{"compound": "Ni₄ZrHf₂Si₄", "space_group": "#71", "system": "temperature: 300", "method": "Boltzmann equation in r2SCAN", "mean width of the phonons, as a share of their frequency, at 300 K by the Boltzmann equation in r2SCAN [%]": 0.61, "share of the lattice thermal conductivity that is tunnelling between modes at 300 K by the Boltzmann equation in r2SCAN [%]": 1.13}
{"compound": "Pd₃Th", "space_group": "#221", "system": "temperature: 300", "method": "Boltzmann equation in r2SCAN", "mean width of the phonons, as a share of their frequency, at 300 K by the Boltzmann equation in r2SCAN [%]": 1.22, "share of the lattice thermal conductivity that is tunnelling between modes at 300 K by the Boltzmann equation in r2SCAN [%]": 1.48}
{"compound": "Co₂Zr₈N", "space_group": "#12", "system": "temperature: 300", "method": "Boltzmann equation in r2SCAN", "mean width of the phonons, as a share of their frequency, at 300 K by the Boltzmann equation in r2SCAN [%]": 0.77, "share of the lattice thermal conductivity that is tunnelling between modes at 300 K by the Boltzmann equation in r2SCAN [%]": 2.62}
{"compound": "In₄Ni₄Sr₃", "space_group": "#217", "system": "temperature: 300", "method": "Boltzmann equation in r2SCAN", "mean width of the phonons, as a share of their frequency, at 300 K by the Boltzmann equation in r2SCAN [%]": 1.95}